gaseous Rh(CO)(PF3), name: carbonyl(trifluorophosphine)rhodium / ωB97M-V//ωB97X-D3(BJ) (remark: spin-contaminated) / share of the orbital emptied by vertical ionization that lies outside the free atoms' occupied shells: 7 % / root-mean-square radius of the orbital emptied by vertical ionization: 1.7 Å
gaseous B(SiMe3)Cl2, name: dichloro(trimethylsilyl)borane / ωB97M-V//ωB97X-D3(BJ) / share of the orbital emptied by vertical ionization that lies outside the free atoms' occupied shells: 5 % / root-mean-square radius of the orbital emptied by vertical ionization: 2.1 Å